Q: What does r2SCAN + a Boltzmann size-effect model give for Mg2Ni3Si (R-3m) ((0001) top surface, current along [11-20], single crystal with fully diffuse surfaces) (remark: not checked against measurements; its bulk resistivity comes from a calculation that missed its lab check)?
A: The resistivity of a 5 nm wide square wire at 295 K is 91.8 micro-ohm cm, the resistivity of a 10 nm wide square wire at 295 K is 58.6 micro-ohm cm and the resistivity of a 20 nm wide square wire at 295 K is 41.0 micro-ohm cm.

Q: What does rev-vdW-DF2 give for the elementary step *Si(CH₃)₂(OC(CH₃)(CHC(CH₃)(O))) → *Si(CH₃)(OC(CH₃)(CHC(CH₃)(O))) + *CH₃ over Ru(0001) (remark: this method missed its lab check)?
A: The intrinsic activation energy of the surface step, from the adsorbed reactant is 0.27 eV.

Q: What does r2SCAN+rVV10 give for an unsupported 8-cation-layer (011) slab cleaved from ferroelectric o-Hf₀.₅Zr₀.₅O₂ (Pca21) (c-axis polarization, plane-by-plane Hf/Zr alternation, top and bottom each with 3 NH in place of O per 37 Å² cell) (remark: not checked against measurements; it may have no barrier to the lower form; only metastable)?
A: The interlayer relaxation between cation layers 7 and 8 relative to the bulk (numbered from the positive polar surface) is -11.2 %.

Q: What does r2SCAN on r2SCAN+rVV10 geometries give for an N atom (in C9H24HfN3; bonded to 2 C and Hf; accepting an H bond from O) of the adsorbed product of the step O-H* + Hf(NEtMe)4 → O-Hf(NEtMe)3* + HNEtMe on bixbyite (Ia-3) In₂O₃ with a hydroxylated (111) face carrying bridging OH at an areal density of 3.4 nm⁻² (areal coverage of 0.56 per square nanometer) (remark: the product may have lower forms)?
A: The atoms-in-molecules (AIM) charge on N in the ground state is -1.30 e.

Task: estimate the r2SCAN on HSE06 geometries result for the N–vacancy pair (V_Si–N_Si) in Si (charge 0, spin 1/2, about Cs symmetry, nucleus: N with 3 Si at 1.83 Å, part of the defect, 4.41 Å from the atom with the most spin).
Answer: C_Q(¹⁴N) -3.26 MHz and local spin population from Voronoi analysis 0.005 electrons

Task: estimate the transition-state theory on r2SCAN+rVV10 result for the reaction Hf(NMe2)4 → C8H23HfN4* + H* (by C-H scission; Hf(NMe2)4 = tetrakis(dimethylamido)hafnium) at a full inhibitor layer of isopropanol (bound by iPrOH → C3H7O* + ½ H2; 4.0 per nm²), less one molecule per cell, on W(110) (clean surface) (1.48 nm² surface unit cell, gas-phase pressure of 10 Pa) (remark: not checked against measurements; assumes that the H is carried off; from a constrained structure, not a true saddle; with estimated vibrations).
Answer: lg(r_net / s⁻¹) per site, competing pathways excluded, T = 150 °C -7.8, lg(r_net / s⁻¹) per site, competing pathways excluded, T = 250 °C -7.7 and lg(r_net / s⁻¹) per site, competing pathways excluded, T = 350 °C -7.5

Task: estimate the ωB97M-V/C-PCM//B3LYP-D4 with no outer waters result for the displacement of 2 H₂O from [Hf(OH)₂(H₂O)₆]²⁺(aq) by C₂H₈O₇P₂(aq) to form [Hf(C₂H₆O₇P₂)(H₂O)₆]²⁺(aq) (ligand, in any protonation state: 1-hydroxyethane-1,1-diphosphonate) (remark: not checked against measurements, and ωB97M-V/SMD's mean absolute error on binding constants is 8.1 log units).
Answer: log10(K_eq) at T = 25 °C 15.8

Q: What does r2SCAN + T-matrix and Boltzmann transport give for Mo on the B site (Mo_B) in zinc-blende BN (q = +1, S = 2/2, without phonon–carrier scattering, n_def = 1×10²⁰ cm⁻³) (remark: this method missed its lab check on dopants that give free carriers; leaves out scattering by the defect's spin or reorientation)?
A: The average mass-only phonon-defect scattering rate at 3 THz is 1.5 ns⁻¹, the average mass-only phonon-defect scattering rate at 4 THz is 6.6 ns⁻¹, the average mass-only phonon-defect scattering rate at 6 THz is 150 ns⁻¹, the average mass-only phonon-defect scattering rate at 8 THz is 520 ns⁻¹, the average mass-only phonon-defect scattering rate at 12 THz is 78 ns⁻¹ and the average mass-only phonon-defect scattering rate at 16 THz is 60 ns⁻¹.

Q: What does r2SCAN ΔSCF on HSE06 geometries give for an O atom (bonded to 2 Si at 1.61 to 1.62 Å with an angle of 145°; 5.3 Å into the amorphous SiO2 from the interface) in a stack of SiO₂ layer on the (001) surface of silicon (remark: atoms' shifts narrowly missed their lab check; one small model of the interface)?
A: The ΔBE(O 1s) vs. the amorphous SiO₂ interior mean is 0.05 eV.

Task: estimate the rev-vdW-DF2 result for atomic Cl on CO-precovered Ir(111) (7.8 CO/nm²) (simulation cell of 1.03 nm² in the surface plane) (remark: the layer rearranges into a higher form than its reference, and a lower one may exist).
Answer: shortest Cl–Ir bond length between adsorbate and surface 2.47 Å

Q: What does r2SCAN+rVV10//rev-vdW-DF2 give for hexagonal WAl₅ (101̄2) (P6₃22) (outer planes as cut: AlW/Al2/Al2/Al2 at depths of 0.0/0.5/1.0/1.5 Å) (remark: not checked against measurements)?
A: The surface energy σ (at mid-range chemical potentials) is 2.5 J/m2.

Task: estimate the PBE0-D3(BJ)//ωB97X-D3(BJ) result for the gas-phase dissociative electron attachment e⁻ + HiPr-fmd → CH3CHNHCHNCH(CH3)2 + CH3⁻ (parent molecule: N,N'-diisopropylformamidine) (remark: not checked against measurements).
Answer: E_th (thermochemical, 0 K) 3.39 eV